{"compound": "hydroxylated wurtzite ZnO(0001) surface with 5.6 OH per nm² in bridge sites", "system": "surface Zn atom (bonded to 3 O, and to Cl of the adsorbate; 1.3 Å below the adsorbate-free surface's top heavy atom; one of 2 alike) beside reacted TaCl5 (split into Cl4Ta (on O and Zn) and Cl (on Zn)), at a coverage of 0.92/nm²", "method": "r2SCAN ΔSCF on r2SCAN+rVV10 geometries", "remark": "its lab check passed, but had no case like this; the slab has an unscreened polarization field; the slab's own field lowers the top's lines by roughly 0.2 eV against the substrate's; its calibration, in a metal, may not carry over; other products may be lower", "core-level Zn 2p3/2 binding energy (from the vacuum level of the adsorbate-free surface, calibrated to one measured line) [eV]": 1024.34}